Computed values

Sn$_{3}$Ag$_{6}$AuCu$_{2}$ (C2/m) was studied in r²SCAN (remark: doubtful: the cell and its end members may not have kept one structure), where its excess enthalpy over a mechanical mixture of P4/mmm AuAg$_{2}$Sn and P4/mmm CuAg$_{2}$Sn equals 6.496 meV atom⁻¹.